DFT results

HSE06 on r2SCAN geometries gives an O atom (bonded to 2 In and 1 Ga; 3.86 Å from the defect) at an O vacancy holding two H (charge 0; as two H on metals; the missing O was bonded to 1 In and 2 Ga; nearest metals Ga at 1.8 Å, In at 2.2 Å, Ga at 2.4 Å, Ga at 3.4 Å and Ga at 3.8 Å) in amorphous In-Ga-Zn oxide (In:Ga:Zn = 2:3:1) (remark: such values missed their lab check; a learned potential made the glass) a quadrupole coupling C_Q of ¹⁷O of 5.13 MHz.
LAK on r2SCAN geometries gives an O atom (bonded to 4 Zn; 3.08 Å from the defect) at an O vacancy with one H 2.2 Å away (charge -1; as H on metal; the missing O was bonded to 1 In and 3 Zn; the metals nearest to the vacant site are Zn at 1.6 Å, In at 1.9 Å, Zn at 2.1 Å, Zn at 2.2 Å and Zn at 3.2 Å) in amorphous InZnO_x (In/Zn = 1/3) (remark: such values missed their lab check; a learned potential made the glass; the structure isn't a minimum in HSE06; it may ionize in a larger cell; metals trap two of the electrons, and in HSE06 such forms are almost never as stable as charge +1) a quadrupole coupling C_Q of ¹⁷O of 3.02 MHz.
HSE06 on r2SCAN geometries gives an O atom (bonded to 2 In and 1 Ga; 3.15 Å from the defect) at an O vacancy (charge +2; the missing O was bonded to 3 Ga; nearest metals Ga at 1.6 Å, Ga at 2.1 Å, Ga at 2.7 Å, Ga at 2.7 Å and In at 3.2 Å) in amorphous InGaZnO4 (cooled at 3 K/ps) (remark: such values missed their lab check; a learned potential made the glass; includes a lasting rearrangement of the glass) a quadrupole coupling C_Q of ¹⁷O of -5.58 MHz.
r2SCAN predicts that an O atom (bonded to 2 In and 2 Zn; 3.86 Å from the defect) at interstitial H (charge -1; as a hydroxyl; nearest metals Zn at 2.4 Å, Zn at 2.5 Å, Zn at 2.6 Å, Zn at 2.7 Å and In at 2.8 Å) in amorphous In-Ga-Zn oxide (In:Ga:Zn = 1:1:2) (remark: such values missed their lab check; a learned potential made the glass; it may ionize in a larger cell; metals trap two of the electrons, and in HSE06 such forms are almost never as stable as charge +1) has a quadrupole coupling C_Q of ¹⁷O of -2.51 MHz and a field-gradient asymmetry η of 0.74.
r2SCAN with semicore states predicts that an O atom (bonded to 2 Ga and 1 Zn at 1.88 to 1.96 Å) in amorphous phase of In-Ga-Zn-O with 2:1:3 cation stoichiometry (defect-free quenched configuration #3) (remark: such values missed their lab check; a learned potential made the glass) has a quadrupole coupling C_Q of ¹⁷O of 5.04 MHz.
HSE06 on r2SCAN geometries gives an O atom (bonded to 4 Zn; 3.64 Å from the defect) at an O vacancy holding two H (charge 0; as two H on metals; the missing O was bonded to 4 Zn; nearest metals Zn at 1.9 Å, Zn at 1.9 Å, Zn at 2.3 Å, Zn at 2.4 Å and Zn at 3.1 Å) in amorphous In-Zn oxide (In:Zn = 1:5) (remark: such values missed their lab check; a learned potential made the glass) a quadrupole coupling C_Q of ¹⁷O of -2.78 MHz.
r2SCAN predicts that an O atom (bonded to 4 In; 3.79 Å from the defect) at an O vacancy (charge 0; the missing O was bonded to 3 In and 1 Ga; nearest metals Ga at 1.7 Å, In at 1.9 Å, In at 2.4 Å, In at 2.9 Å and In at 3.5 Å) in amorphous phase of In-Ga-Zn-O with 10:1:1 cation stoichiometry (remark: such values missed their lab check; a learned potential made the glass) has a quadrupole coupling C_Q of ¹⁷O of 3.23 MHz and a field-gradient asymmetry η of 0.84.
LAK on r2SCAN geometries gives an O atom (bonded to 2 In and 1 Ga; 3.27 Å from the defect) at an O vacancy holding two H (charge 0; as two H on metals; the missing O was bonded to 2 In and 1 Ga; nearest metals Ga at 2.0 Å, In at 2.0 Å, In at 2.2 Å, Ga at 3.2 Å and Ga at 3.4 Å) in amorphous phase of In-Ga-Zn-O with 3:2:1 cation stoichiometry (remark: such values missed their lab check; a learned potential made the glass) a quadrupole coupling C_Q of ¹⁷O of 5.33 MHz.
HSE06 on r2SCAN geometries predicts that an O atom (bonded to 1 In and 2 Ga; 2.77 Å from the defect) at interstitial H (charge -1; as H on metal; nearest metals Ga at 1.6 Å, Ga at 2.9 Å, In at 3.4 Å, In at 3.4 Å and Ga at 3.5 Å) in amorphous InGaO_x (In/Ga = 1/5) (remark: such values missed their lab check; a learned potential made the glass; usually not the lowest form at this charge) has a quadrupole coupling C_Q of ¹⁷O of 5.34 MHz.
r2SCAN gives an O atom (bonded to 2 In and 1 Ga; 3.08 Å from the defect) at an O vacancy with one H 3.6 Å away (charge -1; as H on metal; the missing O was bonded to 1 In and 2 Ga; the metals nearest to the vacant site are In at 1.5 Å, Ga at 1.7 Å, In at 2.5 Å, Ga at 3.0 Å and Ga at 3.3 Å) in amorphous InGaO_x (In/Ga = 1/2) (remark: such values missed their lab check; a learned potential made the glass; metals trap two of the electrons, and in HSE06 such forms are almost never as stable as charge +1) a quadrupole coupling C_Q of ¹⁷O of 5.69 MHz and a field-gradient asymmetry η of 0.34.
LAK on r2SCAN geometries gives an O atom (bonded to 2 In and 1 Zn; 2.61 Å from the defect) at interstitial H (charge -1; as H on metal; nearest metals Zn at 1.7 Å, In at 1.9 Å, In at 3.1 Å, Zn at 3.2 Å and In at 3.2 Å) in amorphous phase of In-Ga-Zn-O with 4:1:1 cation stoichiometry (remark: such values missed their lab check; a learned potential made the glass; usually not the lowest form at this charge) a quadrupole coupling C_Q of ¹⁷O of 5.55 MHz.
r2SCAN predicts that an O atom (neighbours Ga at 1.82 Å (which has 3 O), Ga at 1.91 Å (4 O), Zn at 1.96 Å (4 O); 2.69 Å from the defect) at an O vacancy with one H 2.2 Å away (charge -1; as H on metal; the missing O was bonded to 3 Ga; the metals nearest to the vacant site are Ga at 1.6 Å, Ga at 1.6 Å, Ga at 2.5 Å, Ga at 3.2 Å and Ga at 3.3 Å) in amorphous phase of In-Ga-Zn-O with 1:3:2 cation stoichiometry (remark: such values missed their lab check; a learned potential made the glass; metals trap two of the electrons, and in HSE06 such forms are almost never as stable as charge +1) has a quadrupole coupling C_Q of ¹⁷O of 3.89 MHz and a field-gradient asymmetry η of 0.44.
r2SCAN gives an O atom (bonded to 1 In and 3 Zn; 3.21 Å from the defect) at an O vacancy holding one H (charge +1; as H on metal; the missing O was bonded to 3 In and 1 Zn; nearest metals In at 2.1 Å, In at 2.2 Å, In at 2.6 Å, Zn at 3.3 Å and In at 3.4 Å) in amorphous InZnO_x (In/Zn = 5/1) (remark: such values missed their lab check; a learned potential made the glass) a quadrupole coupling C_Q of ¹⁷O of 3.04 MHz and a field-gradient asymmetry η of 0.74.
r2SCAN predicts that an O atom (bonded to 3 Ga; 3.21 Å from the defect) at interstitial H (charge +1; as a hydroxyl; nearest metals Ga at 2.4 Å, Ga at 2.7 Å, Ga at 3.1 Å, Ga at 3.3 Å and Ga at 3.3 Å) in Ga₂O₃ in the amorphous phase (remark: such values missed their lab check; a learned potential made the glass) has a quadrupole coupling C_Q of ¹⁷O of 6.79 MHz and a field-gradient asymmetry η of 0.24.
LAK on r2SCAN geometries gives an O atom (bonded to 3 In and 1 Zn at 1.98 to 2.26 Å) in amorphous InZnO_x (In/Zn = 2/1) (defect-free quenched configuration #3) (remark: such values missed their lab check; a learned potential made the glass) a quadrupole coupling C_Q of ¹⁷O of 1.41 MHz.
HSE06 on r2SCAN geometries gives an O atom (bonded to 1 Ga and 2 Zn; 2.77 Å from the defect) at an O vacancy with one H 2.6 Å away (charge -1; as H on metal; the missing O was bonded to 2 In and 2 Zn; the metals nearest to the vacant site are In at 1.6 Å, In at 1.9 Å, Zn at 2.6 Å, Zn at 2.7 Å and Zn at 2.9 Å) in amorphous phase of In-Ga-Zn-O with 5:1:6 cation stoichiometry (remark: such values missed their lab check; a learned potential made the glass; it may ionize in a larger cell; metals trap two of the electrons, and in HSE06 such forms are almost never as stable as charge +1) a quadrupole coupling C_Q of ¹⁷O of 3.78 MHz.